Computed values

- Y4C7 (P21/c): HSE06+SOC conduction-band effective mass along the lightest axis 0.11 m_0, electron effective mass along the heaviest direction 2.0 m_0, density-of-states mass of conduction electrons 0.42 m_0, effective density of states for electrons at T = 300 K 6.8e+18 cm⁻³, valence-band hole effective mass 0.39 m_0, m$_h$* in the lightest direction 0.24 m_0
- Ag$_5$In$_2$Cl$_{12}$ (#12): r2SCAN+rVV10 volume per atom 23.7 A^3/atom
- Ba2PtP2 (C2/m): HSE06 calculated band gap including spin-orbit coupling 0.00 eV
- La3GaGe (Pmmn): r2SCAN Bader volume averaged over La sites 27.9 Å³, Bader volume averaged over Ga sites 31.0 Å³, Bader volume averaged over Ge sites 32.1 Å³